Calculated properties

We ran DFT-r2SCAN on an ordered PtSe0.25S0.75(102) slab (P-4m2) and found that its surface formation energy is 0.88 J/m².